Mg<sub>2</sub>YPO<sub>2</sub> (I4/mmm)
functional: SevenNet-l3i5 (machine-learned potential)
V/N: 15.1 Å3/atom

W<sub>4</sub>Mo<sub>3</sub> (Fmm2), -1.5% biaxial strain in the (001) plane
functional: EAM (force field)
V/N: 15.5 Å3/atom

PtPdSnSi (Pmc2<sub>1</sub>)
functional: PBEsol
V/N: 17.2 Å3/atom

4H-SnS<sub>2</sub>
functional: r²SCAN+rVV10
V/N: 23.0 Å3/atom